Simulation summary

Y₃GaSe₂ (space group Immm), (001)-plane biaxial strain: +2% by DFT (PBEsol) -> lowest optical phonon at the zone centre (negative if imaginary) 85.89 cm⁻¹
Pd₂GeO₆ (space group C2/m) by DFT (r2SCAN) (remark: doubtful: it includes the strain energy of another functional's geometry) -> energy of formation -0.89 eV per atom
NaBeAs (space group P4/nmm) by r2SCAN+D3(BJ)-ATM -> static permittivity 12.2
Ba₂Er₂O₅ (space group C2/m) by DFT (PBEsol) -> mean distance from the Er site to its 6 nearest neighbours 2.293 Å